First-principles data

We ran PBEsol on monoclinic Ag₃Cu₂NiSn₂ in Pm (+3% biaxial strain in the (001) plane) and found that its mean atomic volume is 16 Å³/atom. When a free-standing 2D crystal of In₄Ga₂Se₅S is calculated with PBE (remark: doubtful), the conduction band minimum below the vacuum level is 4.2 eV. We ran MACE-MPA-0 (machine-learned potential) on trigonal Cd₄SeTe₃ in P3m1 (+2% biaxial strain in the (0001) plane) and found that its minimum optical phonon frequency ω_min at the Γ point (imaginary modes negative) is 24.20 cm⁻¹. We ran RPBE on rhombohedral PdAu₂In₃ in R3m and found that its electronic density of states near the Fermi level (within about 0.2 eV) is 0.394 states/eV per atom. When hexagonal CsBa₂AsBr₂ in P6̄m2 (+0.75% biaxial strain in the (0001) plane) is calculated with PBE, the out-of-plane strain normal to (0001) is -0.379 %. We ran r²SCAN on rhombohedral Mn₂FeNbO₆ in R3 and found that its total magnetic moment per atom is 0.5 μB/atom. When orthorhombic Sb₂WO₆ in Aea2 (+4.5% biaxial strain in the (010) plane) is calculated with MACE-MPA-0 (machine-learned potential) (remark: doubtful: it relaxed to a cell whose proportions differ from the given one's by over 8%), the energy difference ΔE with respect to the unstrained lattice is 14.10 meV atom⁻¹ and the mean in-plane stress (negative in compression) is 0.226 GPa. We ran SCAN on tetragonal SrAgNiAs₂ in I4̄m2 and found that its electronic density of states near the Fermi level (within about 0.2 eV) is 0.360 states/eV per atom. When YW2Fe10 in Immm is calculated with PBE, the total magnetic moment per atom is 1.4 μB/atom. Measurements on unstrained ZnS (sphalerite, F-43m) find a band gap of 3.67 eV. When 10H-ZnS in P6₃mc (+2% biaxial strain in the (10-10) plane) is calculated with r²SCAN, the calculated min. direct gap is 2.350 eV. When WMo in Cmmm (-1.6% uniaxial strain along [001]) is calculated with PET-OMat-S (machine-learned potential), the energy difference ΔE with respect to the unstrained lattice is 4.295 meV atom⁻¹ and the σ (uniaxial, tension positive) is -5.348 GPa. When rhombohedral CaZnSeTe in R3m is calculated with vdW-DF-cx, the minimum optical phonon frequency ω_min at the Γ point (imaginary modes negative) is 34.94 cm⁻¹.